Calculated properties

r²SCAN+rVV10 predicts that a Si atom (in C3H8ClOSi; bonded to O, C and Cl, and to O of the surface) of the adsorbed product of the step O-Si(nPr)Cl2* + H2O → O-Si(nPr)Cl(OH)* + HCl (earlier: Si(nPr)Cl3 binds at O-H and loses Cl as HCl) on α-cristobalite SiO2(101) with 4.9 single silanols per nm² (coverage 0.61 per nm²) (remark: the product may have lower forms) has a bond length Si-O of 1.64 Å, a bond length Si-C of 1.84 Å, a bond length Si-Cl of 2.06 Å, a bond length Si-O (to the surface) of 1.62 Å and a height above the adsorbate-free surface's top heavy atom of 1.2 Å.